formula & symmetry & case & experiment & theory & remark & CBM depth below vacuum [eV] \\
\hline
HfTiO4 & I-4m2 & (001) surface, ending in O over Ti, from the bulk band edges & - & DFT-r2SCAN & - & 4.3 \\
(100) niobium dioxide surface & I4$_{1}$/a & terminated by 2 O, with Nb beneath, from the bulk band edges & - & DFT-r2SCAN & - & 4.7 \\
(110) Ca$_{3}$In$_{2}$P$_{4}$ surface & Pnnm & P-terminated, with In, Ca and P beneath, from the bulk band edges & - & DFT-HSE06 & - & 3.2 \\
(114) ordered Mg$_{0.5}$Cd$_{0.5}$S surface & P$\bar{4}$m2 & MgCdS$_{2}$-terminated, with MgCdS$_{2}$ beneath, from the bulk band edges & - & DFT-r2SCAN & - & 4.0 \\
(100) Cs$_{3}$AlP$_{2}$ surface & P2$_{1}$/c & Cs-terminated, with Cs beneath, from the bulk band edges & - & r2SCAN+rVV10 & The ionisation energy lies outside the usual range, so it may be wrong & 0.6 \\
alpha-cristobalite GeO2 & P41212 & (001) surface, ending in O over Ge, from the bulk band edges & - & DFT-HSE06 & - & 5.7 \\
(10$\bar{2}$) CaZrGeO$_{5}$ surface & P$\bar{1}$ & O-terminated, with O and O beneath, from the bulk band edges & - & DFT-HSE06 & - & 3.2 \\
(100) pentavanadium octasulfide surface & C2/m & S-terminated, with S and 3 V beneath, from the bulk band edges & - & DFT-r2SCAN & - & 4.8 \\
(100) Ba$_{2}$Ga$_{2}$SiO$_{7}$ surface & P2$_{1}$ & terminated by a half layer of Ba, with O beneath, from the bulk band edges & - & DFT-r2SCAN & - & -1.1 \\
(100) arsenopyrite-type rhodium diphosphide surface & - & P-terminated, with Rh beneath, from the bulk band edges & - & DFT-HSE06 & - & 4.6 \\
(11$\bar{2}$0) Sr$_{2}$Zn$_{2}$Sb$_{2}$O surface & P6$_{3}$/mmc & Sr$_{2}$Zn$_{2}$Sb$_{2}$O-terminated, with Sr$_{2}$Zn$_{2}$Sb$_{2}$O beneath, from the bulk band edges & - & DFT-r2SCAN & - & 2.8 \\
CaVO2 & R-3m & (01-15) surface, ending in half a plane of O over half a plane of V, half a plane of O and Ca, from the bulk band edges & - & DFT-HSE06 & - & 0.8 \\
(001) BaBi$_{2}$Se$_{4}$ surface & Cmcm & Se-terminated, with Bi beneath, from the bulk band edges & - & DFT-HSE06 & - & 4.7 \\
(100) IrGa$_{3}$ surface & P4$_{2}$/mnm & terminated by a half layer of Ga, with 2 Ga and Ir beneath, from the bulk band edges & - & DFT-r2SCAN & - & 4.2 \\
Zn3BeSe4 & P-43m & (110) surface, ending in ZnBeSe2 over Se, from the bulk band edges & - & DFT-HSE06 & - & 3.4 \\
(110) monoclinic zinc metasilicate pyroxene surface & - & terminated by O (out of SiO$_{2}$), with SiO (out of SiO$_{2}$) and O beneath, from the bulk band edges & - & DFT-r2SCAN & - & 4.7 \\
(01$\bar{1}$5) Ba$_{2}$CdB$_{6}$O$_{12}$ surface & R$\bar{3}$ & O-terminated, with O and O beneath, from the bulk band edges & - & DFT-r2SCAN & - & 1.5 \\
(20$\bar{1}$) Sr$_{9}$Cu$_{2}$Zn$_{4}$O$_{14}$ surface & C2/m & O-terminated, with O and Sr beneath, from the bulk band edges & - & DFT-HSE06 & - & 2.0 \\
(010)-oriented Y₆IrI₁₀ surface & P1̄ & outermost layer I, subsurface I and Y, from the bulk band edges & - & DFT-HSE06 & - & 3.7 \\
Mg3Nb2O8 & Cmce & (010) surface, ending in half a plane of MgO2 over 2 O, from the bulk band edges & - & DFT-HSE06 & - & 2.4 \\
(100) gamma-silicon nitride surface & - & terminated by a half layer of Si, with Si$_{2}$N$_{4}$ beneath, from the bulk band edges & Si3N4 (amorphous): electron affinity 2 eV & DFT-r2SCAN & - & 3.1 \\
(110) ordered In$_{0.875}$Al$_{0.125}$P surface & F$\bar{4}$3m & P-terminated, with In$_{4}$P$_{2}$ beneath, from the bulk band edges & - & r2SCAN+rVV10 & - & 4.1 \\
(0001) barium cadmium tantalate surface & P$\bar{3}$m1 & terminated by a half layer of Cd, with Ba beneath, from the bulk band edges & - & DFT-HSE06 & - & -0.4 \\
(001) tetragonal Rb$_{2}$KScF$_{6}$ surface & - & terminated by a half layer of Rb, with F beneath, from the bulk band edges & - & DFT-r2SCAN & - & -0.7 \\